Calculated properties

## Rh
vdW-DF3-opt2 results
lattice constant a: 3.805 angstrom
measured: a = 3.78 Å (fcc)

## ytterbium telluride YbTe in Fm3̄m
BEEF-vdW results
lattice constant a: 6.413 angstrom
measured: a = 6.353 Å (NaCl type)

## rock-salt ScN in Fm3̄m
PBE0 results
lattice constant a: 4.488 angstrom
measured: a = 4.496 Å (NaCl type, 298 K)

## strontium oxide SrO₂ in I4/mmm
r2SCAN0 results
lattice constant a: 3.523 angstrom
cell length c: 6.608 angstrom
measured: a = 3.56, c = 6.56 Å (C11 type)